DFT results

film of rhombohedral Pt$_2$Te$_3$(0001) on zircon-type ZrSiO$_4$(100) | r2SCAN+rVV10 (remark: this method failed a lab check: work of separation) | interface separation energy 0.35 J m-2
Li(110) coating on YOF(0001) | r2SCAN+rVV10 (remark: this method failed its lab check) | work of interfacial separation per unit area 0.38 J m-2 | work of adhesion (capped at twice the metal surface energy) 0.38 J m-2 | contact angle θ 108 degrees
film of η′-Cu$_6$Sn$_5$(100) on fcc Pt(111) | r2SCAN+rVV10 | interface separation energy 3.24 J m-2 | shortest nearest-neighbor distance across the interface 2.50 angstrom | Φ(Cu$_6$Sn$_5$) − Φ(Pt) -1.22 eV
film of hexagonal Mg(10-10) on orthorhombic GeAsSe(001) | r2SCAN+rVV10 (remark: this method failed a lab check: work of separation) | interface separation energy 0.79 J m-2
P4/nmm LaCuOSe(102) on Pnnm In4Se3(010) | r2SCAN+rVV10 | interface separation energy 0.51 J m-2 | shortest nearest-neighbor distance across the interface 2.99 angstrom | interface dipole -0.71 eV
I4mm BaSrTi2O6(100) [perovskite (110)] on Pm-3m Rb3AuO(110) | r2SCAN+rVV10 | interface separation energy 0.44 J m-2 | shortest nearest-neighbor distance across the interface 2.84 angstrom | interface dipole 2.55 eV
film of orthorhombic FeP$_2$(010) on GaSe(0001) (P6$_3$/mmc) | r2SCAN+rVV10 | interface separation energy 0.27 J m-2 | shortest nearest-neighbor distance across the interface 3.32 angstrom | interface dipole 0.23 eV
film of rhombohedral Ba$_2$NF(10-14) on cubic SrO(100) | r2SCAN+rVV10 | interface separation energy 0.51 J m-2 | shortest nearest-neighbor distance across the interface 2.81 angstrom | interface dipole 0.33 eV